Crystal, Space group, System, Functional, Surface energy [J/m2]
(110) Co2CrSi surface, Fm-3m, 8.0 Å film, PET-OMat-S (machine-learned potential), 2.1
Zn2Al3, Immm, "(001) surface, 14.1 Å film", GGA-PBEsol, 1.0